Computed values

Ag1 Na3 Ra2 S8 Si2 (P2, no. 3) | HSE12s (remark: doubtful: it includes the strain energy of another functional's geometry) | enthalpy of mixing ΔH_mix from the I222 end members RaAg2SiS4 and RaNa2SiS4 -0.104 meV atom⁻¹